{"compound": "Si + Pb system (two neutral atoms in free space)", "system": "lowest electronic state found, relative to the separate atoms", "method": "scalar-relativistic ωB97M-V", "remark": "not checked against measurements; lacks spin-orbit coupling, which matters here", "interaction energy (1.6 Å apart) [eV]": 9.664, "interaction energy (1.8 Å apart) [eV]": 2.837, "interaction energy (2 Å apart) [eV]": -0.219, "interaction energy (2.2 Å apart) [eV]": -1.737}
{"compound": "reactant complex (RC) for SiCl3(CH2CH2CH3) + Si(O)(OSiH3)3 → SiCl3(CHCH2CH3) + Si(OH)(OSiH3)3 in the gas phase", "system": "doublet; second reactant: a molecular model of a non-bridging oxygen, which is an Si-O radical; surface modeled: silica", "method": "r2SCAN-D4//ωB97X-D3(BJ)", "remark": "not checked against measurements", "enthalpy at 298 K relative to the separated reactants [kJ/mol]": -24.9}
{"compound": "transition state of the gas-phase protolysis CoCp2 + HCOOH → Co(HCOO)Cp + CpH", "system": "doublet path", "method": "ωB97X-D3(BJ)", "magnitude of the imaginary frequency [cm-1]": 1523, "total Hirshfeld charge on the first reactant's atoms [e]": 0.07, "net spin population on the first reactant's atoms": 0.98}
{"compound": "gaseous 1,4-di-tert-butyl-1,4-diazabutadiene (tBu-dad)", "system": "N atom (bonded to 2 C; one of 2 alike), isolated molecule", "method": "r2SCAN+rVV10", "shortest bond length N-C [Å]": 1.27, "longest bond length N-C [Å]": 1.46}
{"compound": "gaseous RhBr", "system": "name: rhodium monobromide", "method": "binary-encounter-Bethe (BEB) theory on Hartree-Fock orbitals with an ωB97M-V threshold", "remark": "not checked against measurements; its ionization threshold is unsure; Hartree-Fock's electronic state may differ from DFT's", "total electron-impact ionization cross section at 70 eV [Å²]": 10.3, "total electron-impact ionization cross section at 100 eV [Å²]": 9.79, "total electron-impact ionization cross section at 200 eV [Å²]": 7.66, "total electron-impact ionization cross section at 500 eV [Å²]": 4.49, "total electron-impact ionization cross section at 1000 eV [Å²]": 2.72}
{"compound": "reaction Ni(Me-amd)* → Ni(CH3NC(CH3)NCH2)* + H* on Ni(111)", "system": "Me-amd: N,N'-dimethylacetamidinate", "method": "RPBE//rev-vdW-DF2", "activation barrier from the adsorbed reactant [eV]": 0.49}
{"compound": "O2 Zr1", "space_group": "P42/nmc", "system": "tantalum-on-zirconium substitution (Ta_Zr)", "method": "r²SCAN", "remark": "this charge state isn't settled", "distance from the Ta atom to its nearest neighbour, O (charge 0) [Å]": 2.01, "displacement of the Ta atom from the lattice site (charge 0) [Å]": 0.02, "distance from the Ta atom to its nearest neighbour, O (charge -2) [Å]": 2.05, "displacement of the Ta atom from the lattice site (charge -2) [Å]": 0.34}
{"compound": "reaction Al(CH3CH(CH2)CH3)2* → Al(CH3CH(CH2)CH3)* + CH3CH(CH2)CH3* on Al-terminated Al3Ti(110)", "method": "RPBE//rev-vdW-DF2", "remark": "this method puts whole depositions too far uphill", "reaction energy (each species adsorbed separately) [eV]": -0.10}
{"compound": "interstitial Li in amorphous SiOCN containing 11% H", "system": "mean over cells' lowest sites", "method": "PBEsol on r2SCAN geometries", "remark": "not checked against measurements; the glass is a bond-switching model; charge or spin leaves the guest in some cells", "transition level above valence band (+1/0) [eV]": 3.42}
{"compound": "reaction of HCl with GeCl(OH)2(OGeH3) in water to give GeH3(OH) and GeCl2(OH)2", "system": "undissociated molecules at 1 mol/L in pure water, no explicit solvent", "method": "ωB97M-V/SMD//B3LYP-D4", "remark": "checked against only a few measurements", "Gibbs energy of reaction at 25 °C [kJ/mol]": -25.4, "electronic energy of reaction [kJ/mol]": -23.3}
{"compound": "unmodified β-Ga2O3(010) surface", "system": "reaction Ga(HCOO)3* + 3 H* (on O) → Ga vacancy holding 3 H + Ga(HCOO)3(g) at a top Ga atom (originally bonded to 3 O), 1.37 nm² cell", "method": "r2SCAN+rVV10", "remark": "not checked against measurements; a state may be metastable; the surface is metastable, as it has a lower form", "desorption energy of the etch product [eV]": 5.01}
{"compound": "gas-phase bond fission of BFCl2 yielding BCl2 + F", "method": "r2SCAN-D4//ωB97X-D3(BJ)", "remark": "not checked against measurements", "bond dissociation energy at 0 K [eV]": 6.92}
{"compound": "reaction SiCl2N(CH3)2* → SiClN(CH3)2* + Cl* on Si-terminated ZrSi2(021) (axes c < a < b)", "method": "harmonic transition-state theory on RPBE//rev-vdW-DF2", "remark": "the barrier may be too low, as DFT didn't follow the whole path", "log10 of the forward rate constant in s⁻¹ (200 °C)": 4.5, "log10 of the forward rate constant in s⁻¹ (300 °C)": 5.7, "log10 of the forward rate constant in s⁻¹ (400 °C)": 6.6, "log10 of the backward rate constant in s⁻¹ (300 °C, per site at unit coverages)": 3.4}
{"compound": "gas-phase reaction RhCl3 + NH3 → RhCl2(NH2) + HCl", "method": "r2SCAN-D4//PBE0-D3(BJ)", "remark": "not checked against measurements; a ground state's spin is unsure", "reaction enthalpy at 298 K [kJ/mol]": 2.0}
{"compound": "Si-N bond breaking in silicon nitride (modeled by the cluster Si(OH)3-NH2) by an aqueous etchant of HF plus HCl", "system": "3 further explicit waters, etchant at 1 mol/L, its parts already together, associative path", "method": "r2SCAN-D4/SMD//B3LYP-D4", "remark": "this method missed its lab check", "Gibbs energy of the reactant complex relative to the separated reactants (25 °C) [kJ/mol]": -29.8, "Gibbs energy of the first transition state relative to the separated reactants (Si-F forms and H transfer, 25 °C) [kJ/mol]": -18.3, "Gibbs energy of the intermediate relative to the separated reactants (adduct, 25 °C) [kJ/mol]": -57.6, "Gibbs energy of the second transition state relative to the separated reactants (Si-N breaks, 25 °C) [kJ/mol]": -40.0, "Gibbs energy of the product complex relative to the separated reactants (25 °C) [kJ/mol]": -114.1}
{"compound": "gas-phase reaction PtF4 → PtF3 + F", "method": "a collision-limit estimate on ωB97M(2)//PBE0-D3(BJ)", "remark": "not checked against measurements; spin-orbit coupling is treated only roughly", "log10 of an upper bound on the high-pressure rate constant in s⁻¹ (200 °C)": -12.8, "log10 of an upper bound on the high-pressure rate constant in s⁻¹ (300 °C)": -7.5, "log10 of an upper bound on the high-pressure rate constant in s⁻¹ (400 °C)": -3.8}